{"formula": "Li2BaCd2Ge2", "sg": "R-3m, No. 166", "case": "[1-100] axis strained uniaxially by -1%", "xc": "GGA-PBEsol", "density of electronic states g(E) within roughly 0.2 eV on either side of the Fermi level [states/eV per atom]": 0.272, "E(ε) − E(0) [meV per atom]": 0.595, "uniaxial normal stress (compression negative) [GPa]": -0.834}
{"formula": "C2F4", "sg": "P2_1/c, No. 14", "case": "pressurized to 6 GPa", "xc": "HSE06+D3", "theoretical minimum direct band gap [eV]": 6.990}
{"formula": "Ni3PtCu", "sg": "R3m", "case": "at 2.5 GPa", "xc": "r²SCAN", "a-axis length [Å]": 2.595, "c lattice constant [Å]": 30.59, "volumetric mass density [g/cm^3]": 12.14, "mean nearest-neighbour (NN) spacing [Å]": 2.478, "mean bond length between the Ni site and its 12 nearest neighbours [Å]": 2.554}
{"formula": "ZnIrBr6", "sg": "P-3, No. 147", "xc": "DFT-LDA", "remark": "doubtful: it includes the strain energy of another functional's geometry", "total energy with respect to the R-3-ordered phase [meV per atom]": -12.96}
{"formula": "Sn3Ge5Se8", "sg": "Cm", "case": "Cm order with 75% unlike pairs", "xc": "HSE", "theoretical minimum direct band gap [eV]": 1.323}
{"formula": "Al3BNP3", "sg": "Cm", "xc": "r²SCAN", "hole effective mass (harmonic mean over directions) [m₀]": 0.364, "median ħω of optical transitions [eV]": 5.378}
{"formula": "AgHgPS2O2", "sg": "C2, No. 5", "xc": "LAK", "remark": "doubtful: it relaxed to a cell whose proportions differ from the given one's by over 8%", "volume [Å3/atom]": 20.3}
{"formula": "MgTe", "sg": "Fm-3m, No. 225", "case": "[001] axis strained uniaxially by +1%", "xc": "GGA-PBEsol", "theoretical bandgap [eV]": 0.37, "experiment": "unstrained MgTe (phase not stated): band gap = 3.5 eV (approximate value)"}